Calculated properties

## a-In-Zn-O (cation ratio In:Zn = 2:1), O atom (bonded to 4 In at 2.05 to 2.45 Å), pristine, quenched model 3
r2SCAN with semicore states results
remark: such values missed their lab check; a learned potential made the glass
quadrupole coupling C_Q of ¹⁷O: -2.58 MHz

## amorphous In-Ga-Zn oxide (In:Ga:Zn = 1:1:4), O atom (bonded to 4 Zn; 3.80 Å from the defect) at interstitial H (charge -1; as a hydroxyl; nearest metals Zn at 2.5 Å, Zn at 2.5 Å, Zn at 2.5 Å, Zn at 2.8 Å and Ga at 3.2 Å)
HSE06 on r2SCAN geometries results
remark: such values missed their lab check; a learned potential made the glass; it may ionize in a larger cell; metals trap two of the electrons, and in HSE06 such forms are almost never as stable as charge +1
quadrupole coupling C_Q of ¹⁷O: 2.00 MHz